First-principles data

| Formula | Symmetry | System | measured | Theory | Remark | Electron effective mass [m_e] |
|---|---|---|---|---|---|---|
| tetragonal Ruddlesden-Popper Sr3Hf2O7 | I4/mmm | +2% uniaxial strain along [110] | - | PBEsol | - | 0.50 |
| ZnBe3O4 | Amm2, no. 38 | under uniaxial strain of +0.75% in the [010] direction | - | r2SCAN | - | 0.47 |
| GeS2O6 | P2_1/c, no. 14 | - | - | r2SCAN | - | 0.64 |
| WMo3Te8 | Pmm2 | - | - | LDA | doubtful | 0.49 |
| 2H-InCuO2 | P6_3/mmc, no. 194 | - | - | PBEsol | - | 0.51 |
| AgAl5Se8 | F-43m | - | - | PBE | - | 0.09 |
| Ca2Rb3Cl7 | I4/mmm, no. 139 | +2% biaxial strain parallel to (110), zero out-of-plane strain | - | PBEsol | - | 0.44 |
| Zr2HfO6 | C2, no. 5 | - | - | TPSS | - | 0.64 |
| Li9P2N | R-3m, no. 166 | +3% biaxial strain parallel to (10-10), zero out-of-plane strain | - | PBEsol | - | 0.39 |
| GaLiSiO4 | C2/m, no. 12 | P = 12 GPa | - | PBEsol | - | 0.43 |
| lonsdaleite Si | - | - | Si (phase not stated): electron mass = 0.19 m_e (smallest effective mass) | PBEsol | - | 0.27 |
| AlB5N3P3 | Amm2, no. 38 | - | - | PBEsol+D3 | - | 0.19 |